First-principles data

Q: What does DFT-r2SCAN give for the Cu₂ZnIn₂S₅ (011) surface (C222₁)?
A: The surface energy is 0.53 J/m2.

Q: What does r2SCAN+rVV10 give for the AsN₉ (011) surface (P2₁/c)?
A: The surface energy is 0.14 J/m2.

Q: What does r2SCAN+rVV10 give for the BaWO₃ (210) surface (Pm-3m)?
A: The surface energy is 1.54 J/m2.

Q: What does DFT-r2SCAN give for the chalcopyrite-type zinc germanium phosphide (116) surface?
A: The surface energy is 0.97 J/m2.

Q: What does DFT-r2SCAN give for the Zn₈WTe₇O₃₂ (021) surface (C2)?
A: The surface energy is 0.83 J/m2.

Q: What does DFT-r2SCAN give for the Ca₃Au₃In (101) surface (Pnma)?
A: The surface energy is 0.79 J/m2.

Q: What does DFT-r2SCAN give for the Mg₃CdSe₄ (210) surface (Pmn2₁)?
A: The surface energy is 0.45 J/m2.

Task: estimate the DFT-r2SCAN result for the SrCaO₂ (001) surface (I4₁/amd).
Answer: surface energy 0.69 J/m2

Q: What does DFT-r2SCAN give for the La₃BiO₂ (103) surface (I4/mmm)?
A: The surface energy is 0.71 J/m2.

Task: estimate the r2SCAN+rVV10 result for the (001) surface of iron telluride (FeTe) (Cmme).
Answer: surface energy 0.18 J/m2

Q: What does DFT-r2SCAN give for the (110) surface of Ba2Nb2O7 (C2/m)?
A: The surface energy is 0.48 J/m2.

Task: estimate the DFT-r2SCAN result for the HfAl₂Ge (101) surface (I4/mmm).
Answer: surface energy 1.34 J/m2

Task: estimate the DFT-r2SCAN result for the Mg₈Se₇S (210) surface (F-43m).
Answer: surface energy 0.81 J/m2

Q: What does DFT-r2SCAN give for the MgBe₁₅Sn₁₆P₃₂ (110) surface (P-4)?
A: The surface energy is 0.97 J/m2.

In experiments on Tl (phase not stated), the mean surface energy is 0.562 J/m² (545 K, in vacuum or argon).
Q: What does r2SCAN+rVV10 give for the (11-20) surface of thallium (Tl) (P6₃/mmc)?
A: The surface energy is 0.54 J/m2.

Q: What does DFT-r2SCAN give for the Sc₃Pd₂In₃ (21-30) surface (P-62m)?
A: The surface energy is 1.32 J/m2.

Q: What does DFT-r2SCAN give for the (01-15) surface of ErCu4Be (R3m)?
A: The surface energy is 1.74 J/m2.

Q: What does DFT-r2SCAN give for the Ca₃Ni₄Ga₄ (332) surface (I-43m) (NSP calculation)?
A: The surface energy is 1.29 J/m2.

Task: estimate the r2SCAN+rVV10 result for the Ca₃CuAg (010) surface (Pmc2₁).
Answer: surface energy 0.79 J/m2

Q: What does r2SCAN+rVV10 give for the AuSbTe (201) surface (C2/m)?
A: The surface energy is 0.35 J/m2.

Task: estimate the DFT-PBEsol result for the (010) surface of WMo (Cmmm).
Answer: surface energy 3.34 J/m2

Task: estimate the r2SCAN+rVV10 result for the (103) surface of CdZnTe2 (I-42d).
Answer: surface energy 0.54 J/m2

Q: What does r2SCAN+rVV10 give for the SnGe₄Te₄S (10-14) surface (R3m)?
A: The surface energy is 0.45 J/m2.

Q: What does r2SCAN+rVV10 give for the Li₂BaAs (001) surface (Pmmn)?
A: The surface energy is 0.62 J/m2.

Q: What does r2SCAN+rVV10 give for the Be₂SnGeP₄ (114) surface (I-4) (remark: may be polar)?
A: The surface energy is 1.31 J/m2.

Task: estimate the DFT-r2SCAN result for the KBaVO₄ (210) surface (Pnma).
Answer: surface energy 0.52 J/m2

Task: estimate the DFT-r2SCAN result for the InGaTe (110) surface (I4₁md).
Answer: surface energy 0.38 J/m2

Task: estimate the DFT-r2SCAN result for the Sc₃IrO (110) surface (Cmcm).
Answer: surface energy 1.40 J/m2

Q: What does DFT-r2SCAN give for the Y₃In (10-11) surface (P6₃/mmc)?
A: The surface energy is 1.10 J/m2.

Task: estimate the r2SCAN+rVV10 result for the (110) surface of YbPtSb (F-43m).
Answer: surface energy 1.25 J/m2

Q: What does r2SCAN+rVV10 give for the (310) surface of La4Pb3 (I-43d)?
A: The surface energy is 1.06 J/m2.

Task: estimate the r2SCAN+rVV10 result for the CdIn₄Sb₄Se (010) surface (Cm).
Answer: surface energy 0.54 J/m2